First-principles data

Crystal, Symmetry, Method, Minimum optical phonon frequency ω_min at the Γ point (imaginary modes negative) [cm^-1]
Mg₄Hg₃O₇, #139, PBEsol, 21.14